First-principles data

| Crystal | System | Method | Remark | out-of-plane IR intensity per cell [km/mol] |
|---|---|---|---|---|
| α-cristobalite SiO2(101) with a single-silanol density of 4.9 nm⁻² | band of the C-H stretch of CH bonded to two C and Zr (5 modes per cell) at the reacting site after the step O-SiMe3* + ZrCp(NMe2)3 → O-Zr(C5H5)(NMe2)2* + SiMe3(NMe2) (earlier: SiMe3(NMe2) binds at O-H and loses NMe2 as HNMe2), 1.6 nm² surface cell | r²SCAN+rVV10 | not checked against measurements; the product may have lower forms | 4.7 |